Simulation summary

Formula  Case  Functional  Remark  Quadrupole coupling C_Q of ⁶⁷Zn [MHz]  Field-gradient asymmetry η
InGaZnO4 with an amorphous structure  Zn atom (bonded to 4 O at 1.91 to 2.13 Å), defect-free, quenched sample 2  r2SCAN meta-GGA  such values missed their lab check; a learned potential made the glass  33.0  0.27